DFT results

formula & symmetry & theory & mean density of states in a window of roughly ±0.2 eV centred on E$_{F}$ [states/eV per atom] \\
\hline
HfZrTi2As2 & I4mm & HISS & 0.372 \\